Calculated properties

Formula & Case & Theory & Remark & Shortest Si-Si bond distance [Å] & Longest Si–Si bond [Å] & Substrate–adsorbate bond distance d(Si–Al) [Å] \\
\hline
clean Si(111)(2×2), adatom–rest-atom model & surface Si atom (bonded to 3 Si, and to Al of the adsorbate; 1.1 Å below the adsorbate-free surface's top heavy atom; one of 2 alike) beside reacted AlMe2Cl (split into CH3AlCl (on Si) and CH3 (on Si)), coverage 0.65 per nm² & r2SCAN+rVV10 & the real surface's full reconstruction is left out; other products may be lower & 2.36 & 2.39 & 2.54 \\